Simulation summary

formula, symmetry, system, method, lowest zone-center optical phonon frequency (negative if imaginary) [1/cm], "relative permittivity ε_r (electronic contribution, averaged over directions)", long-wavelength refractive index n_∞ averaged over polarisation directions, birefringence (n_e − n_o)
NaLiRaSnSe4, No. 82, uniaxial strain ε = +2.4% along [001], PBEsol, 52.88, 5.780, 2.404, -0.013